Simulation summary

cubic WRu₁₂ (001) surface (Im-3, no. 204), 10.7-Å-thick slab by r2SCAN => surface formation energy 2.86 J m-2
orthorhombic TiFeSi (010) surface (Pnma, no. 62), 7.7-Å-thick slab by MACE-MPA-0 (machine-learned potential) => surface formation energy 2.54 J m-2
tetragonal MgCd₄O₅ (001) surface (I4/mmm, no. 139), 11.5-Å-thick slab by MACE-MPA-0 (machine-learned potential) => surface formation energy 0.43 J m-2
tetragonal Sc₂As (001) surface (P4/nmm, no. 129), 22.3-Å-thick slab by MACE-MPA-0 (machine-learned potential) => surface formation energy 1.08 J m-2
YAu2Al2 (I4/mmm), (100) surface, 10.2 Å film by r²SCAN+D3(BJ) => surface formation energy 1.67 J m-2
rhombohedral RbIrTe₂ (11-20) surface (R-3m, no. 166), 6.2-Å-thick slab by SCAN (remark: doubtful: it includes the strain energy of another functional's geometry) => surface formation energy 0.61 J m-2
tetragonal NbVB (001) surface (I4/mmm, no. 139), 13.0-Å-thick slab by PET-OMat-S (machine-learned potential) => surface formation energy 2.47 J m-2
monoclinic CoCu₃Sn₆ (001) surface (P2₁/c, no. 14), 18.2-Å-thick slab by PET-OMat-S (machine-learned potential) => surface formation energy 0.74 J m-2
trigonal SrAlSiH (11-20) surface (P3m1, no. 156), 4.2-Å-thick slab by HSEsol (remark: doubtful: it includes the strain energy of another functional's geometry) => surface formation energy 1.02 J m-2
orthorhombic Mg₆Ga₅Al (001) surface (Immm, no. 71), 12.8-Å-thick slab by MACE-MPA-0 (machine-learned potential) => surface formation energy 0.59 J m-2
orthorhombic PbSnS₂ (010) surface (Pmmn, no. 59), 5.8-Å-thick slab by r2SCAN (remark: doubtful: it includes the strain energy of another functional's geometry) => surface formation energy 0.05 J m-2
tetragonal Ti₄Ru₅Ga (110) surface (P4/mmm, no. 123), 6.5-Å-thick slab by PBEsol => surface formation energy 2.73 J m-2
orthorhombic Sr₃Al₂Si₂ (010) surface (Immm, no. 71), 11.9-Å-thick slab by r2SCAN => surface formation energy 0.92 J m-2
Ti4SbN2S (P-6m2), (11-20) surface, 7.9 Å film by HSEsol (remark: doubtful: it includes the strain energy of another functional's geometry) => surface formation energy 1.77 J m-2
Pd5Zn2Al (I4/mmm), (100) surface, 10.0 Å film by BEEF-vdW (remark: doubtful: it includes the strain energy of another functional's geometry) => surface formation energy 1.30 J m-2
rhombohedral InAu₂Sb (11-20) surface (R-3m, no. 166), 6.3-Å-thick slab by HSE06 (remark: doubtful: it includes the strain energy of another functional's geometry) => surface formation energy 0.62 J m-2